monoclinic ZrO2, biaxial ε_∥ = -3%, (001) plane / rigid-ion Morse (force field) / energy relative to the unstrained structure: 33.32 meV atom⁻¹ / half-trace of the in-plane stress tensor (compression negative): -14.60 GPa